At the DFT (LDA) level, ZnNi4Zr [No. 216] (+1.6% strain along [001], no Poisson relaxation) shows a density of states within about 0.2 eV of the Fermi level of 0.593 states/eV per atom, an energy relative to the unstrained cell of 3.048 meV/atom and a uniaxial stress, positive in tension of 4.735 GPa.
According to DFT-PBE, Sc2InN3 [Immm] (-2% uniaxial strain along [010]) (remark: doubtful) has a hole mass (harmonic mean over directions) of 0.491 m_e.
At the PBE+D3 level, Cd4PbS4Se [No. 119] ((100) biaxial strain, ε = -3%) shows a hole mass (harmonic mean over directions) of 1.862 m_e.
At the DFT-PBEsol level, yttrium bromide [No. 221] shows a shear modulus (Hill average) of 14.94 GPa, a Young's modulus (Hill average) of 38.81 GPa, an elastic constant C11 of 84.74 GPa, an elastic constant C12 of 5.87 GPa and an elastic constant C44 of 6.73 GPa.